r²SCAN ΔSCF on r²SCAN+rVV10 geometries gives a surface Rh atom (bonded to 9 Rh, and to Si of the adsorbate; level with the adsorbate-free surface's top heavy atom) beside intact adsorbed SiH(NMe2)3 on bare Rh(111) (coverage 1.01 per nm²) (remark: its lab check passed, but had no case like this; partly dissociated, with a bond stretched by over 18%; at best metastable, as a reacted form is lower) a Rh 3d5/2 binding energy (referenced to the Fermi level, calibrated to one measured line) of 307.07 eV, a XPS chemical shift of Rh 3d5/2 from the substrate component of -0.15 eV, a Rh 3d5/2 BE shift from the substrate line (initial-state part only) of -0.43 eV and a relaxation contribution to the Rh 3d5/2 chemical shift with respect to the substrate peak of 0.28 eV.